Ge (germanium), $\mathrm{Sn_{Ge}}$–$\mathrm{F_{i}}$ complex, at the measured lattice, charge +1, C1 but nearly Cs symmetry, local vibrational mode: the highest of 2, an asymmetric Ge-F-Sn stretch | r2SCAN meta-GGA | mode kinetic energy fraction on the defect F 0.92 | fraction of the mode's kinetic energy on a Ge atom 1.89 Å from the defect's F atom 0.06 | angle between ⟨111⟩ and the displacement of the defect F atom 4 deg
zircon-type hafnium silicate, $\mathrm{P_{Si}}$–$\mathrm{V_{Si}}$ complex, charge -3, C1 symmetry, local vibrational mode: the only one | r2SCAN meta-GGA (remark: the structure may be metastable in r2SCAN; may lie within the host's longitudinal optical band) | mode kinetic energy fraction on the defect P 0.32 | fractional contribution to the mode's kinetic energy from the larger contributor of 2 oxygen atoms 1.53 Å from the defect's phosphorus 0.16 | fraction of the mode's kinetic energy on an O atom 1.53 Å from the defect's P (smaller fraction of 2 such atoms) 0.12 | fractional contribution to the mode's kinetic energy from the larger contributor of 2 oxygen atoms 1.54 Å from the defect's phosphorus 0.11 | fraction of the mode's kinetic energy on an O atom 1.54 Å from the defect's P (smaller fraction of 2 such atoms) 0.09 | inclination to the c axis of the motion of the phosphorus atom in the defect 6 deg
4H-SiC (space group P63mc), interstitial C next to interstitial O, 4H polytype, charge -2, C1 symmetry, local vibrational mode: the 4th highest of 4 found about its light atoms, in a phonon gap | r2SCAN meta-GGA | fraction of the mode's kinetic energy on a Si atom 1.74 Å from the defect's C atom 0.03
GaAs (gallium arsenide), $\mathrm{O_{As}}$–$\mathrm{Si_{Ga}}$ complex, charge +2, Cs symmetry, local vibrational mode: the 4th highest of 4 | r2SCAN meta-GGA | mode kinetic energy fraction on the defect Si 0.60 | mode kinetic energy fraction on the defect O 0.16 | fraction of the mode's kinetic energy on a Ga atom 1.98 Å from the defect's O atom 0.10 | fraction of the mode's kinetic energy on one As atom 2.49 Å from the defect Si atom 0.06 | angle between ⟨111⟩ and the displacement of the defect Si atom 7 deg